ordered Cd0.6Zn0.4Te [I-4m2] by PET-OMAD-S (machine-learned potential) → formation energy -0.38 eV per atom
NiSrO3 [P63mc] by WC (remark: doubtful: it includes the strain energy of another functional's geometry) → formation energy -1.74 eV per atom
Al2AgNi6 [Fmmm] by DFT-PBEsol → formation energy -0.22 eV per atom
CrAs [I41md] by DFT-PBEsol → formation energy -0.11 eV per atom